First-principles data

We ran HSE06 on gallium-site boron paired with a nitrogen self-interstitial in wurtzite GaN [P6_3mc, hexagonal] (charge +1, spin 1, about Cs symmetry, nucleus: Ga with 4 N at 1.90 to 1.96 Å, 2.74 Å from the atom with the most spin, mean of 2 alike) (remark: the isotropic part lacks core polarization) and found that its isotropic hf interaction constant a of ⁶⁹Ga is 55.7 MHz and its anisotropic part (A∥ − a_iso)/2 of the ⁶⁹Ga hyperfine interaction is 10.8 MHz.